| compound | symmetry | case | method | remark | result |
|---|---|---|---|---|---|
| V₄Co₃CaO₁₂ | P1, No. 1 | - | r²SCAN+U | the magnetic order is undecided | net magnetic moment 0.00 μB per atom |
| BN | F4̄3m, No. 216 | - | G0W0 from r²SCAN, before the exciton | - | theoretical band gap by G0W0, before the exciton 6.62 eV |
| Au₂O₇Se₂ | Pba2, No. 32 | - | DD-r²SCANH with spin-orbit coupling | - | excess of the least direct gap over the band gap by DD-r2SCANH 0.01 eV |
| Ni₅SrAs₃ | Cmcm, No. 63 | compare: elements | RPBE | - | volume in RPBE 15.79 Å³ per atom; formation energy in RPBE -0.463 eV per atom |
| Cu₂GeTe₂Se(010) slab | Imm2, No. 44 | - | r²SCAN+rVV10 | - | surface energy 0.45 J/m² |
| PdMgSm₂O₆ | P2₁/c, No. 14 | Co dopant on a Pd site | r²SCAN, against HSE06's band edges | 4f levels left out | defect's donor level, below the conduction-band bottom 2.58 eV; defect's acceptor level, above the valence-band top 1.76 eV |
| Pt₅ScSi(001) slab | P4/mmm, No. 123 | - | r2SCAN meta-GGA | - | work function 5.13 eV |
| BiSeBr | Pnma, No. 62 | - | r²SCAN+rVV10 | - | formation energy -0.63 eV per atom |
| Bi₂La₄O | Cmcm, No. 63 | spin-paired calculation | r²SCAN+rVV10 | - | theoretical band gap 0.00 eV |
| Tl3SbO4 | P63 | - | r²SCAN+rVV10 | - | shear modulus 8 GPa; Young's modulus 18 GPa |
| θ-TaN | - | H interstitial | r2SCAN meta-GGA | - | binding energy of one added H atom -1.08 eV; volume that one added H atom takes up 2.5 Å³; change of the cell's net moment with one H atom added 0.00 μB |
| ErAlGeO5 | Pbam | - | the study of doping limits (r²SCAN, against HSE06's band edges) | - | n-type doping limit below the conduction-band bottom 2.00 eV; p-type doping limit above the valence-band top 1.96 eV |
| CoSrP₂O₇ | P2₁/c, No. 14 | - | r²SCAN+U | the magnetic order is undecided | largest atomic moment 2.59 μB; magnetisation 0.00 T; lead of parallel spins over the best other order -1 meV per magnetic atom |
| Ga₂Zn₃Se₆ | R3, No. 146 | - | r2SCAN meta-GGA | - | density 5.10 g/cm³; energy above competing phases 23 meV/atom; cohesive energy 3.07 eV/atom |
| Ga₅Y₃O₁₂ | Ia3̄d, No. 230 | - | DFT (PBEsol) | - | formation energy -2.64 eV per atom |
| SbSiTe₃ | R3̄, No. 148 | - | r²SCAN+rVV10 | - | step in the vacuum level across a free layer 0.00 eV |